Computed values

With DFT-r2SCAN, we obtain for Hf<sub>2</sub>BN in #166 a ρ of 12.44 g/cm3, an E<sub>compound</sub> − E<sub>competing</sub> phases of 95 meV per atom, an atomisation energy per atom of 7.24 eV atom⁻¹ and a density of states at the Fermi level of 0.21 per eV per atom.

Calculations on Zr<sub>8</sub>Sc<sub>19</sub>N<sub>26</sub> in #225 with DFT-r2SCAN yield a bulk modulus of 222 GPa.

Calculations on KNbO2 in P63/mmc with r2SCANh yield an E<sub>f</sub> of -2.33 eV atom⁻¹.

With DFT-HSE06, we obtain for AgGaO2 in Pna21 an E<sub>f</sub> of -1.24 eV atom⁻¹.